{"compound": "AbbA CaB stacking configuration of the parallel CdCl2-on-GaSe bilayer", "system": "stacking notation starts at the bottom, capitals mark anions, common in-plane lattice imposed on the layers", "method": "rev-vdW-DF2", "remark": "not checked against measurements; sensitive to the choice of valence shells", "relative energy (AbbA BcA stacking taken as zero) [meV per unit cell]": -1.05, "vdW gap d_vdW (atomic plane to atomic plane) [angstrom]": 3.105}
{"compound": "reaction Si3H8* → SiH3SiH2SiH2* + H* on Si-terminated IrSi(011) (axes b < a < c) precovered with 8.9 Cl per nm²", "system": "slab area 1.57 × 10⁻¹⁴ cm² per cell", "method": "harmonic transition-state theory on rev-vdW-DF2", "remark": "this method missed its lab check on clean surfaces' barriers; the saddle has no imaginary mode on a rigid slab; any barrier to entering the layer is left out; DFT didn't follow the whole path", "log₁₀ of the reaction probability per gas-surface collision at 300 °C, without blocking by the layer": -5.3}
{"compound": "amorphous Ga-Zn oxide (Ga:Zn = 2:1)", "system": "O atom (neighbours Ga at 1.82 Å (which has 4 O), Zn at 1.87 Å (4 O), Zn at 2.02 Å (4 O); 3.33 Å from the defect) at an O vacancy holding one H (charge -1; as H on metal; the missing O was bonded to 3 Ga; nearest metals Ga at 1.2 Å, Ga at 1.8 Å, Ga at 2.8 Å, Ga at 2.9 Å and Zn at 3.5 Å)", "method": "LAK on r2SCAN geometries", "remark": "such values missed their lab check; a learned potential made the glass; metals trap two of the electrons", "C_Q (e²qQ/h) of ¹⁷O [MHz]": 4.87, "quadrupolar asymmetry parameter ηQ": 0.59}
{"compound": "Si0.5Ge0.5(100)-(2×1), with one Cl on each dimer atom", "system": "surface Si atom (bonded to Si and 2 Ge, and to O of the adsorbate; 2.7 Å below the adsorbate-free surface's top heavy atom) beside intact adsorbed O2, coverage 0.82 per nm²", "method": "r2SCAN on r2SCAN+rVV10 geometries", "remark": "one random arrangement of the alloy; at best metastable, as a reacted form is lower; a bond of the surface opens", "ground-state Bader charge of Si [e]": 1.04, "QTAIM charge of Si in the presence of the core hole, including the hole's charge [e]": 0.03}
{"compound": "reaction Al(N(CH3)2)3Br* → Al(N(CH3)2)3* + Br* on Al-terminated D023-ZrAl3(110)", "method": "harmonic transition-state theory on rev-vdW-DF2", "remark": "this method missed its lab check on barriers", "log10 of the forward rate constant in s⁻¹ at 200 °C": 7.1, "log10 of the forward rate constant in s⁻¹ at 300 °C": 8.3, "log10 of the forward rate constant in s⁻¹ at 400 °C": 9.1, "log10 of the reverse rate constant in s⁻¹ at 300 °C, per site at unit coverages": 2.1}
{"compound": "a-InGaZnO (In:Ga:Zn = 4:1:1)", "system": "O atom (bonded to 1 In, 2 Ga and 1 Zn; 3.97 Å from the defect) at interstitial H (charge +1; as a hydroxyl; nearest metals In at 2.5 Å, Zn at 2.5 Å, In at 2.6 Å, In at 2.8 Å and In at 3.0 Å)", "method": "DFT-r2SCAN", "remark": "not checked against measurements; a learned potential made the glass; without the cell's charged background, about 0.2 eV higher per unit of positive charge; with the core hole its sign may differ", "O 1s binding energy shift in the initial-state approximation, relative to the O mean in the pristine film [eV]": 0.07, "initial-state O 1s core-level shift (CLS) from the same atom's binding energy in the pristine structure [eV]": 0.11}
{"compound": "an O vacancy with 2 Al in place of 2 Hf beside it near the interface of monoclinic HfO2(001) on amorphous SiO2", "system": "0.7 Å into the monoclinic HfO2 from interface 1", "method": "HISS", "remark": "one site in one model; involves a charge at which the stack's own anions bond to each other; the same calculation in HSE06 missed its lab check", "E(+2/0) − Ev, m-HfO2 [eV]": 1.82}
{"compound": "HfZrO4 (HZO)", "space_group": "Pc", "system": "interstitial H atom next to an Y-for-Zr substitution, net magnetization 1 μB (q = -1), 0 μB (q = -2), metastable geometry for q = -2", "method": "DFT-r2SCAN", "remark": "one charge is never the lowest (negative U); this method missed its lab check", "(-/2-) charge transition level above the VBM [eV]": 2.14, "(-/2-) charge transition level below the CBM [eV]": 2.33}
{"compound": "surface reaction SiHI2_ad → SiI2_ad + H_ad on Si-terminated Mo3Si(110) in the presence of 14.8 coadsorbed N per nm²", "system": "slab area 1.35 × 10⁻¹⁴ cm² per cell", "method": "optB88-vdW//rev-vdW-DF2", "remark": "the same calculation in rev-vdW-DF2 missed its lab check on clean surfaces' barriers; the surface itself rearranges; the layer rearranges into a lower form than its reference; the layer has a lower arrangement that the search missed; counts from the reactant's rearranged layer; the top may be too high, as its layer is in a higher form than the reactant's; may include a further rebuilding of the surface; the top lies below the separated reactants or products", "activation energy from the adsorbed reactant [eV]": 0.29}
{"compound": "MgZnO2", "space_group": "Pmc21", "system": "Nb on Mg's site, an ordered alloy", "method": "DD-RSH-CAM", "ZPL energy for hole capture by the +2 charge state [eV]": 3.62, "relaxation energy for hole capture in charge state +2 [eV]": 1.51, "average vibrational quantum for hole capture by a center of charge +2 [meV]": 78, "Huang–Rhys factor (lower bound) for hole capture in the +2 charge state": 19.4, "crossing-point barrier for nonradiative multiphonon hole capture by the center in charge state +2 [eV]": 0.74, "luminescence band maximum for radiative capture of a hole by the defect with charge +2 [eV]": 2.11}
{"compound": "the reaction Mo2N(s) + NH3(g) → 2 MoN(s) + 3/2 H2(g)", "method": "optB88-vdW//rev-vdW-DF2", "remark": "not checked against measurements", "E_elec(products) − E_elec(reactants) [eV]": -0.39, "Gibbs free energy of reaction at 200 °C and 1 bar partial pressure of each gas [eV]": -0.75, "Gibbs free energy of reaction at 300 °C and 1 bar partial pressure of each gas [eV]": -0.76, "Gibbs free energy of reaction at 400 °C and 1 bar partial pressure of each gas [eV]": -0.78}
{"compound": "reaction Ir(EtCp)(CO)2* + O* → Ir(EtCp)(CO)* + CO2* on Ir(111)", "method": "harmonic transition-state theory on RPBE//rev-vdW-DF2", "remark": "an adsorbate's ring lies on the surface, and has nearly left its metal; only an estimate, as no saddle converged", "log10 of the forward rate constant in s⁻¹ at 200 °C, per site at unit coverages": 11.3, "log10 of the forward rate constant in s⁻¹ at 300 °C, per site at unit coverages": 11.8, "log10 of the forward rate constant in s⁻¹ at 400 °C, per site at unit coverages": 12.2}
{"compound": "hydrogenated amorphous silicon carbide (SiC:H) with 42% H (modelled as Si40C44H60)", "system": "reaction Si-Si + H2S → Si-SH + H-Si of one molecule with one Si-Si bond, at one 2.39 Å bond picked as typical, with the attacked Si bonded to 1 H, 2 C and 1 Si, and the leaving Si to 2 C and 2 Si at angles of 95°, 115° and 130° to the bond", "method": "r2SCAN+rVV10", "remark": "the glass is a bond-switching model; other bonds change too", "change in zero-point energy from the isolated gas molecule and empty glass to the transition state [eV]": 0.00}
{"compound": "bare hexagonal La2O3(0001)", "system": "etch step SOCl2(g) → Cl (on 2 La) + SOCl (on 1 La and 1 O), with the surface's La-O formed (SOCl2 breaking its S-Cl bond), simulation box with 1.20 nm² in-plane area", "method": "r2SCAN+rVV10", "remark": "the path starts from an adduct; the saddle covers only a later part of the step", "zero-point energy correction to the barrier relative to the adsorbed reactant [eV]": -0.01}
{"compound": "clean Mo(110)", "system": "band of the rock of CH3 bonded to N (the highest in wavenumber of 4 such; one mode per cell) at the reacting site before the step NMe2* + H* → HNMe2 (earlier: HNMe2 dissociates at a bond to H), computational cell 1.1 nm² in area", "method": "rev-vdW-DF2", "remark": "not checked against measurements", "out-of-plane IR intensity per cell [km/mol]": 6.0}
{"compound": "amorphous indium-gallium oxide (1:2 In:Ga)", "system": "O atom (bonded to 2 In and 1 Ga; 2.65 Å from the defect) at an O vacancy holding one H (charge -1; as H on metal; the missing O was bonded to 1 In and 3 Ga; nearest metals Ga at 1.4 Å, Ga at 2.0 Å, Ga at 2.3 Å, In at 3.1 Å and Ga at 3.3 Å)", "method": "HSE06 on r2SCAN geometries", "remark": "such values missed their lab check; a learned potential made the glass; metals trap two of the electrons, and in HSE06 such forms are almost never as stable as charge +1", "C_Q (e²qQ/h) of ¹⁷O [MHz]": -4.14}
{"compound": "gaseous AlH2(OH2)", "system": "name: aquadihydridoaluminium", "method": "binary-encounter-Bethe (BEB) theory on G0W0 levels//ωB97X-D3(BJ)", "remark": "not checked against measurements", "total ionization cross section at an incident electron energy of 8 eV [Å²]": 0.310, "total ionization cross section at an incident electron energy of 10 eV [Å²]": 0.859, "total ionization cross section at an incident electron energy of 12 eV [Å²]": 1.55, "total ionization cross section at an incident electron energy of 15 eV [Å²]": 2.73, "total ionization cross section at an incident electron energy of 20 eV [Å²]": 4.33, "total ionization cross section at an incident electron energy of 30 eV [Å²]": 6.21}
{"compound": "amorphous gallium-zinc oxide (5:1 Ga:Zn)", "system": "O atom (neighbours Ga at 1.79 Å (which has 4 O), Zn at 1.94 Å (5 O), Ga at 1.97 Å (6 O)), melt-quench model no. 3, without defects", "method": "r2SCAN ΔSCF", "remark": "not checked against measurements; a learned potential made the glass", "XPS chemical shift ΔEb of the O 1s level relative to its mean in the defect-free film [eV]": -0.30}
{"compound": "a-InGaZnO (In:Ga:Zn = 2:3:1)", "system": "Zn atom (neighbours O at 1.88, 1.97, 2.05, 2.08 and 2.50 Å; nearest metal In at 2.91 Å), melt-quench model no. 4, without defects", "method": "LAK ΔSCF on r2SCAN geometries", "remark": "not checked against measurements; a learned potential made the glass", "XPS chemical shift ΔEb of the Zn 2p level relative to its mean in the defect-free film [eV]": 0.21}
{"compound": "amorphous In-Ga-Zn oxide (In:Ga:Zn = 2:1:1)", "system": "In atom (bonded to 7 O; 3.69 Å from the defect) at an O vacancy (charge 0; the missing O was bonded to 1 In and 2 Ga; nearest metals Ga at 1.1 Å, Ga at 1.7 Å, In at 2.6 Å, In at 3.0 Å and Zn at 3.3 Å)", "method": "DFT-r2SCAN", "remark": "such values missed their lab check, which had only other elements; a learned potential made the glass", "indium-115 quadrupolar coupling C_Q [MHz]": 227, "quadrupolar asymmetry parameter ηQ": 0.87}
{"compound": "α-AlF3 (11-20)", "system": "ligand transfer F* + AlCl(CH3)2 → CH3* + AlFCl(CH3), which hands CH3 to a top Al atom (originally bonded to 5 F), periodic surface cell, 1.39 nm² in area", "method": "transition-state theory on r2SCAN+rVV10", "remark": "this method missed its lab check on barriers; a higher saddle may lie on the way; a lower path may exist; the products lie above the transition state", "base-10 logarithm of the forward rate constant in s⁻¹ at 150 °C, with the adsorbed state as the initial state": 7.8, "base-10 logarithm of the forward rate constant in s⁻¹ at 250 °C, with the adsorbed state as the initial state": 8.8, "base-10 logarithm of the forward rate constant in s⁻¹ at 350 °C, with the adsorbed state as the initial state": 9.5}
{"compound": "Ti(N(CH3)2)2Cl2 adsorbed on Al-terminated Al3Ti(110) precovered with 5.0 C2H5 per nm²", "system": "1.4 nm² cell", "method": "RPBE//rev-vdW-DF2", "remark": "the same calculation in rev-vdW-DF2 missed its lab check on clean surfaces; it binds differently on the clean surface", "E_ads − E_ads(clean surface), positive if weaker [eV]": 0.43}
{"compound": "the reaction SiH2Cl2* → SiH2Cl* + Cl* on Si-terminated tetragonal WSi2(112) precovered with 6.4 Br per nm²", "system": "1.24 nm² cell", "method": "harmonic transition-state theory on r2SCAN+rVV10//rev-vdW-DF2", "remark": "the same calculation in rev-vdW-DF2 missed its lab check on clean surfaces' barriers; the layer has a lower arrangement that the search missed; the surface itself rearranges", "log₁₀ of the reaction probability per gas-surface collision at 300 °C, without blocking by the layer": -19.0}
{"compound": "wurtzite GaN", "space_group": "P63mc", "system": "Ca on Ga's site next to S on N's site, charge 0, C3v symmetry, local vibrational mode: the 2nd highest of 2, mainly a stretch of Ga-S, degenerate, in a phonon gap", "method": "DFT-r2SCAN", "remark": "its lab check passed, but had no case like this", "harmonic frequency shift Δω for ³⁴S relative to ³²S at the defect's sulfur site [1/cm]": -8.8}
{"compound": "amorphous indium-zinc oxide (5:1 In:Zn)", "system": "In atom (bonded to 5 O at 2.06 to 2.23 Å), melt-quench model no. 3, without defects", "method": "LAK on r2SCAN geometries", "remark": "such values missed their lab check, which had only other elements; a learned potential made the glass", "indium-115 quadrupolar coupling C_Q [MHz]": 285}
{"compound": "antiparallel bilayer of H-WTe2 sliding from AbA BaB to AbA CbC stacking", "system": "stacking listed bottom to top, anions in uppercase", "method": "rev-vdW-DF2", "remark": "not checked against measurements; sensitive to the choice of valence shells", "interlayer Eb (AbA BaB) [meV/Å^2]": 24.02, "barrier height ΔE for sliding out of the AbA BaB registry [meV per unit cell]": 50.98, "energy barrier per unit area for sliding out of AbA BaB stacking [meV/Å^2]": 4.722, "interlayer sliding barrier starting from AbA CbC stacking [meV per unit cell]": 2.04, "ideal interlayer shear strength for sliding from AbA BaB stacking [MPa]": 850}
{"compound": "magnesium atom replacing aluminum at the Σ3 [1-10](111) symmetric tilt grain boundary in RuAl of CsCl type", "system": "1 solute atom per 0.62 nm²", "method": "RPBE", "remark": "not checked against measurements", "minimum segregation energy over all sites, relative to a substitutional site in bulk RuAl (negative if bound) [eV]": -0.96}
{"compound": "a-InGaZnO (In:Ga:Zn = 2:1:3)", "system": "Zn atom (with a share of the trapped electrons; neighbours O at 2.01, 2.04 and 2.14 Å; nearest metal In at 2.67 Å; 4.14 Å from the defect) at an O vacancy holding one H (charge -1; as H on metal; the missing O was bonded to 3 In; nearest metals In at 2.1 Å, In at 2.6 Å, In at 2.6 Å, Ga at 2.6 Å and Ga at 3.1 Å)", "method": "LAK on r2SCAN geometries", "remark": "such values missed their lab check; a learned potential made the glass; the structure isn't a minimum in HSE06; it may ionize in a larger cell; metals trap two of the electrons, and in HSE06 such forms are almost never as stable as charge +1; the sign means little, as η is near 1", "zinc-67 quadrupolar coupling C_Q [MHz]": 13.0, "quadrupolar asymmetry parameter ηQ": 0.97}
{"compound": "bare α-Al2O3(1-102)", "system": "ordered monolayer of the phosphonic acid C18H39O3P (R-PO(OH)2 → RPO3H* + H*, R = octadecyl, H* on a surface anion), 2.74 molecules per nm², 2 per cell", "method": "rev-vdW-DF2", "remark": "not checked against measurements; protons moved, so the layer isn't quite the equation's product", "reaction energy per molecule relative to the uncoated surface and gas-phase molecules (negative = favorable) [eV]": -5.33, "reaction energy per unit area relative to the uncoated surface and gas-phase molecules (negative = favorable) [eV/nm²]": -14.6}
{"compound": "isolated W adatom on strained Cu(111) (in-plane εxx = εyy = −3%)", "method": "r2SCAN+rVV10", "shortest adatom–Cu bond length at the saddle point of the hop with the lowest activation energy [angstrom]": 2.48, "vertical distance above the clean surface's outermost atom at the saddle of the minimum-barrier hop [angstrom]": 1.99, "net Bader charge at the saddle point of the lowest-energy hopping path [e]": 0.30, "abs(ms) of the adatom from Hirshfeld partitioning, saddle point of the lowest-barrier hop [μB]": 3.82}
{"compound": "isolated Sc atom on free-standing monolayer octahedral (1T) PtSe2 with one Pt site vacant", "method": "HSE06+rVV10 on r2SCAN+rVV10 geometries", "remark": "the same calculation in r2SCAN+rVV10 missed its lab check; may not be converged; the atom pulls one of the sheet's from its place", "saddle-point energy for passing through, measured from the free-atom limit [eV]": -5.71, "transition-state energy of through-layer migration, adatom on the pristine layer as reference [eV]": -1.44}
{"compound": "aqueous etch step in which OH⁻ breaks the Si-N bond of SiF2-NH in silicon nitride modeled as the ring cluster SiF2NH(SiH2NH)3", "system": "3 additional explicit H₂O, etchant at 1 mol L⁻¹, associative reaction path", "method": "ωB97M-V/SMD//B3LYP-D4", "remark": "this method missed its lab check", "reactant-complex free energy at 25 °C, referenced to the free reactants [kJ/mol]": 28.3, "ΔG_TS1 relative to the sum of the isolated reactants (Si–O bond making, T = 25 °C) [kJ/mol]": 42.3, "G_rel of the 1st intermediate (adduct, T = 25 °C, referenced to separated reactants) [kJ/mol]": 30.9, "ΔG of the second intermediate vs. separated reactants (adduct, 25 °C) [kJ/mol]": -46.8, "Gibbs free energy of the third intermediate (adduct) relative to the separated reactants at 25 °C [kJ/mol]": 9.0, "ΔG(separated reactants → TS4) at 25 °C (H transfer with Si–N bond breaking) [kJ/mol]": 13.6}